DFT results

1. Cmcm Sr2Ta2O7(010) on P-4m2 AlInAs2(100) [zincblende (110)]: r²SCAN+rVV10 with HSE06 band edges VBM of Sr2Ta2O7 relative to AlInAs2 -4.08 eV, CBM of Sr2Ta2O7 relative to AlInAs2 -1.12 eV
2. tetragonal Cu2CdSiTe4 (001) on tetragonal GeO2 (100): r²SCAN+rVV10 ideal work of separation (W_sep) 0.426 J m-2, shortest film–substrate distance 2.11 Å, interfacial dipole energy -0.958 eV
3. cubic GaAs (100) on orthorhombic BaZnOS (010): r²SCAN+rVV10 ideal work of separation (W_sep) 0.548 J m-2, shortest film–substrate distance 2.62 Å, interfacial dipole energy 0.546 eV
4. orthorhombic IrGe (001) on cubic BeSe (110), fit 2: r²SCAN+rVV10 shortest film–substrate distance 2.23 Å, interfacial dipole energy -0.300 eV
5. Pm-3n W(111) on R-3m Bi2Se3(0001): r²SCAN+rVV10 with HSE06 band edges (remark: this method failed a lab check: a barrier's change between two metals on one substrate) Schottky barrier to the valence band 0.819 eV
6. triclinic CaGe2O5 (100) on rhombohedral YOF (01-12), fit 2: r²SCAN+rVV10 ideal work of separation (W_sep) 0.952 J m-2, shortest film–substrate distance 2.22 Å, interfacial dipole energy 0.359 eV
7. a-Al2O3 with a Mg3Pt metal gate: r²SCAN (remark: a learned potential made the glass) metal work function after separation from the dielectric 3.37 eV
8. hexagonal Sr (10-11) on hexagonal PtSn (10-10): r²SCAN+rVV10 ideal work of separation (W_sep) 1.98 J m-2, shortest film–substrate distance 2.96 Å, interfacial contact potential -1.94 eV
9. Fm-3m Al(111) on Fm-3m Cu(110), fit 4: r²SCAN+rVV10 ideal work of separation (W_sep) 3.23 J m-2, shortest film–substrate distance 2.40 Å, interfacial contact potential -0.350 eV
10. B32 LiGa (110) on cubic CdSe (110), fit 2: r²SCAN+rVV10 shortest film–substrate distance 2.49 Å, interfacial dipole energy -0.264 eV
11. trigonal BaMg2Sb2 (0001) on rhombohedral KDyS2 (0001): r²SCAN+rVV10 ideal work of separation (W_sep) 0.222 J m-2, shortest film–substrate distance 3.46 Å, interfacial dipole energy 0.952 eV
12. ScHf6N (space group C2/c): r²SCAN relative mass increase Δm/m0 for the first Mg uptake step 0.9 %